Calculations on orthorhombic SrRh₂O₄ (No. 62) with r²SCAN yield a mean atomic volume of 11 Å³/atom.